Computed values

According to r²SCAN, PbCuPr [P63/mmc] has a lowest plasmon excitation energy of 11.80 eV and a width of the hyperbolic region of 0.00 eV.

At the r²SCAN level, IrHgCsF6 [P312] shows a modulus of the mercury nuclear quadrupole coupling e²Qq/h of 172 MHz, a highest pure quadrupole resonance frequency of mercury of 85.8 MHz, an electric field gradient (EFG) V_zz at iridium nuclei of -4.56 ×10²¹ V/m², an Ir-site field-gradient asymmetry parameter of 0.00, a modulus of the iridium nuclear quadrupole coupling e²Qq/h of 90.1 MHz and a highest pure quadrupole resonance frequency of iridium of 45.0 MHz.

At the DD-RSH-CAM level, an interstitial hydrogen atom in TiBa2S4 [Pnma] shows an E_c − ε(0/-) of 1.13 eV.

According to r²SCAN, Al3Ni4Ta [R-3m] has a lowest plasmon excitation energy of 17.29 eV and a width of the hyperbolic region of 0.00 eV.